* the reaction MoBr4* → MoBr3* + Br* on Si-terminated Mo3Si(110) precovered with 8.9 Si per nm², 1.35 nm² cell: harmonic transition-state theory on r2SCAN+rVV10//rev-vdW-DF2 (remark: the same calculation in rev-vdW-DF2 missed its lab check on clean surfaces' barriers; the saddle has no imaginary mode on a rigid slab; may be too fast, as any rise to the separated fragments isn't counted) log10 of the probability of reaction per surface impingement from the gas at 300 °C 0.0